Calculated properties

compound, symmetry, case, theory, remark, result
"indium zinc oxide (amorphous, 1 In per 5 Zn)", -, "Zn atom (bonded to 4 O; 3.07 Å from the defect) at an O vacancy (charge +2; the missing O was bonded to 4 Zn; nearest metals Zn at 1.9 Å, Zn at 2.3 Å, Zn at 2.3 Å, Zn at 2.6 Å and Zn at 3.1 Å)", r²SCAN, "not checked against measurements; a learned potential made the glass; without the cell's charged background, about 0.2 eV higher per unit of positive charge; with the core hole its sign may differ", initial-state Zn 1s binding-energy shift (relative to its element's mean in the defect-free film) -0.08 eV; initial-state Zn 1s binding-energy shift (relative to the same atom without the defect) 0.35 eV
alpha-quartz SiO2, P3221, "Pd migration by the interstitial mechanism, path: the lowest for long-range travel along one line, charge +1", r²SCAN, not checked against measurements, migration barrier 0.34 eV
an isolated pair of neutral Au and Tl atoms, -, "lowest electronic state found, the interaction energy over the bare nuclei's repulsion", scalar-relativistic r2SCAN, not checked against measurements, screening function (0.45 Å apart) 0.0405; screening function (0.5 Å apart) 0.0314; screening function (0.6 Å apart) 0.0198; screening function (0.7 Å apart) 0.0131; screening function (0.8 Å apart) 0.00882; screening function (0.9 Å apart) 0.00606
the gas-phase reaction Ta(OMe)5 + H2O → Ta(OH)(OMe)4 + MeOH, -, -, transition-state theory on PBE0-D3(BJ), not checked against measurements; the saddle lies below the separated products; the reactants first form a complex; the barrier from the reactants' complex may be much higher, log10 of the rate per molecule in s⁻¹ under 100 Pa of the co-reactant (200 °C) 3.7; log10 of the rate per molecule in s⁻¹ under 100 Pa of the co-reactant (300 °C) 3.3; log10 of the rate per molecule in s⁻¹ under 100 Pa of the co-reactant (400 °C) 3.1
aqueous reaction H8F2O5Si5 (SMILES F[Si]1(F)O[SiH2]O[SiH2]O[SiH2]O[SiH2]O1) + H2O → SiF2(OH)(OSiH2OSiH2OSiH2OSiH2OH), -, "in pure water, 1 M undissociated molecules, continuum solvation only", ωB97M-V/SMD//B3LYP-D4, checked against only a few measurements, Gibbs energy of reaction at 25 °C 22.4 kJ/mol; electronic energy of reaction -9.8 kJ/mol
CH3CH* → CH3* + CH* on the Si-terminated (10-11) surface of hexagonal MoSi2, -, -, RPBE//rev-vdW-DF2, not checked against measurements, reaction energy (each species adsorbed separately) 0.13 eV
Ruddlesden-Popper Ba2O4Sn, "I4/mmm, #139", -, DD-PBE0 on r2SCAN+rVV10 geometries, -, calculated band gap 5.01 eV
bromellite (BeO), -, "lithium interstitial, defect charge +1, conc. 1E20 cm-3, w/o free-carrier scattering, directional avg.", PBEsol (partly with r2SCAN force constants) + T-matrix and Boltzmann transport, the same calculation in r2SCAN missed its lab check on dopants that give free carriers; the defect's scattering is probably a little low, reduction of the lattice thermal conductivity at 300 K 32 %; added thermal resistivity at 300 K 1.3 m K/kW
"HfO2:Ti (Pca2₁, Ti on 9.38% of cation sites)", -, "fully relaxed, single Hf29Ti3O64 SQS", r2SCAN+rVV10, -, mean Bader charge of Ti 2.36 e; mean Bader charge of Hf 2.73 e; mean Bader charge of O -1.35 e
monoclinic HfO2, P21/c, "C on O's site next to interstitial Cu, charge 0, at a 4-fold site of O, C1 symmetry, atom: the defect's C, with 1 Cu, 4 Hf and 4 O as neighbours", RPBE at r2SCAN's lattice, -, "single-atom (Einstein) wavenumber (stiffest axis, with all other atoms held) 765 cm-1"
gas-phase dissociative electron attachment e⁻ + InH(OEt) → InH + OEt⁻, -, -, r2SCAN-D4//ωB97X-D3(BJ), not checked against measurements, thermochemical threshold energy at 0 K 0.37 eV
amorphous Al2O3 with 7.2 OH per nm², -, "reaction MoCl5 → MoCl4* + Cl* at a full inhibitor layer of phenol (bound by phenol + OH* → C6H5O* + H2O; 3.6 per nm²), less one molecule per cell,, 1.11 nm² cell", rev-vdW-DF2//r2SCAN+rVV10, "not checked against measurements; from a constrained structure, not a true saddle; one patch of a glass that a learned potential made; the slab has a lower form", "transition-state energy (relative to the separated reactants) 0.11 eV; activation barrier (from the adsorbed state) 1.21 eV; shift of the transition-state energy by the inhibitor (inhibited less uninhibited surface, each at its best site) 1.52 eV"
gas-phase reaction SbH2(OtBu) → SbH2(OH) + Me2C=CH2, -, -, ωB97M(2)//PBE0-D3(BJ), not checked against measurements, activation enthalpy at 298 K (one step) 234.2 kJ/mol
Ca-doped polar orthorhombic HfO2 (Pca2₁) with Ca on 3.12% of cation sites and charge-compensating vacancies on 1.56% of O sites, -, "stress-free, one Hf31CaO63 SQS, homogeneous ferroelectric reversal, oxygen shifting across the cation planes via the Pbcm phase", PBEsol, not checked against measurements, "switching barrier 167.4 meV per formula unit; energy of the reversed state relative to the start, with the dopants left in place -0.1 meV per formula unit; spontaneous polarization (half the charge switched along c) 66.3 μC/cm²"
Al3Sc, "Pm-3m, #221", substitutional cobalt on the aluminum site, PBEsol + defect scattering theory, not checked against measurements; may not be converged with the cell's size; it's magnetic in only some functionals, residual resistivity in the dilute limit 19.8 μΩ cm per at.%
the reaction NH3* + I* → NH2* + HI* on Al/Co-terminated CoAl(110), -, -, harmonic transition-state theory on RPBE//rev-vdW-DF2, -, "log10 of the forward rate constant in s⁻¹ (200 °C, per site at unit coverages) -8.3; log10 of the forward rate constant in s⁻¹ (300 °C, per site at unit coverages) -4.7; log10 of the forward rate constant in s⁻¹ (400 °C, per site at unit coverages) -2.2; log10 of the backward rate constant in s⁻¹ (300 °C, per site at unit coverages) 10.9"